Simulation summary

CoNi3Si8 [Pm-3m], neutral Ni interstitial, 24-atom cell
functional: DFT (LDA)
N(E) within ~0.4 eV of EF: 0.241 states/eV per atom

IrRh2Al3 [C2/m, No. 12]
functional: TPSS
remark: doubtful
N(E) within ~0.4 eV of EF: 0.274 states/eV per atom

NaSb2 [Fd-3m, No. 227], neutral antimony monovacancy, 48-atom cell
functional: DFT-PBEsol
remark: doubtful
N(E) within ~0.4 eV of EF: 0.231 states/eV per atom

Cu2SnBi [P-6m2, No. 187], arsenic-on-tin substitution, 1 in 8
functional: AM05
N(E) within ~0.4 eV of EF: 0.388 states/eV per atom

ZrAg [R-3m, No. 166], scandium-on-zirconium substitution, 1 in 16
functional: DFT-r2SCAN
N(E) within ~0.4 eV of EF: 0.922 states/eV per atom

Li3In [Fm-3m, No. 225]
functional: vdW-DF-cx
N(E) within ~0.4 eV of EF: 0.395 states/eV per atom

Mo4Cr4CN7 [P3m1, No. 156]
functional: DFT-PBE
remark: doubtful
N(E) within ~0.4 eV of EF: 0.579 states/eV per atom

La4Pb3 [I-43d, No. 220]
functional: DFT-PBEsol
N(E) within ~0.4 eV of EF: 0.691 states/eV per atom

LaAg2 [Fd-3m, No. 227]
functional: DFT-PBEsol
N(E) within ~0.4 eV of EF: 0.994 states/eV per atom

In3P2As [I4/mmm, No. 139], lead-on-indium substitution (next to 4 As and 2 P), 16.7% Pb
functional: DFT-r2SCAN
N(E) within ~0.4 eV of EF: 0.457 states/eV per atom

ZrN [P63/mmc], under +0.8% of biaxial strain in the (0001) plane
functional: WC
N(E) within ~0.4 eV of EF: 0.258 states/eV per atom

CuO [P42/mmc, No. 131], nitrogen-on-oxygen substitution, 25% N
functional: DFT-PBE
N(E) within ~0.4 eV of EF: 0.449 states/eV per atom